Simulation summary

[OFR2] tantalum(IV) selenide, Nb(Ta) center in a sheet, 1 of 12 replaced (remark: doubtful: it includes the strain energy of another functional's geometry): substitution energy = -0.31 eV
[PET-OMat-S (machine-learned potential)] ZrPd7As2 in Fmmm, Pt substituting for Pd (12-fold site), 1 in 21: substitution energy = -0.33 eV
[r²SCAN+rVV10] Sr2TiRuO6 in Fm-3m, #225, La(Sr) center, 1 of 8 replaced (remark: doubtful: it includes the strain energy of another functional's geometry): substitution energy = -1.77 eV
[MACE-MPA-0 (machine-learned potential)] VZn7 in Fm-3m, #225, Mo(V) center, 1 of 4 replaced: substitution energy = -0.01 eV
[LDA] RbKAg2Te2 in P-3m1, #164, Pb(Ag) center, 1 of 8 replaced (remark: doubtful: it includes the strain energy of another functional's geometry): substitution energy = 1.38 eV
[r2SCAN] tetragonal strontium titanium trioxide, K-for-Ti substitution, substitution level 1/8: substitution energy = 14.17 eV
[PET-OMat-S (machine-learned potential)] Ba2Pd4SbBi3 in C222, #21, Cd(Pd) center (site 2 of 3), 1 of 12 replaced: substitution energy = 0.46 eV
[HSE06] GeGa2O4 in Ama2, F substituting for O (site 1 of 3), 1 in 24 (remark: doubtful: it includes the strain energy of another functional's geometry): substitution energy = 1.62 eV